Within HSE06, Sn on C's site in Si2CN4 in Aea2 (remark: this charge state isn't settled) is found to have a distance from the Sn atom to its nearest neighbour, N (charge -2) of 1.97 Å, a displacement of the Sn atom from the lattice site (charge -2) of 1.40 Å, a distance from the Sn atom to its nearest neighbour, N (charge -4) of 1.98 Å and a displacement of the Sn atom from the lattice site (charge -4) of 1.47 Å.